First-principles data

N occupying the oxygen site in underdense a-InGaZnO₄ (ρ = 5.53 g cm⁻³), first shell of the O site before the defect is introduced: Zn at 1.98 Å, In at 2.15, 2.40 and 2.40 Å; r2SCAN meta-GGA (remark: a learned potential made the glass; not checked against measurements, and a related check on crystals missed; a single hole may be bound too weakly; one site in one model); correlation energy U including structural relaxation -0.26 eV
a Si vacancy near the interface of SiO2 on the polar faces of 4H-SiC, 0.7 Å into the 4H-SiC from interface 1, the Si face, (0001), of 4H-SiC against SiO2, at a site bonded to 3 C + 1 O; r2SCAN meta-GGA (remark: one site in one model; includes a wider rearrangement of the stack; its rebonding leaves an atom further out short of a bond; not converged with the cell's size; a broken-symmetry spin state; the same calculation in HSE06 missed its lab check); effective U for charge state -2 0.78 eV